1. an In vacancy with added H near the interface of amorphous HfO2 on amorphous In2O3, 0.8 Å into the amorphous In2O3 from interface 1: TASK (remark: one site in one model; shallow levels aren't counted) thermodynamically stable charge state with E_F at the valence band maximum of amorphous In₂O₃ 2 e, q(E_F = E_CBM), a-In₂O₃ -2 e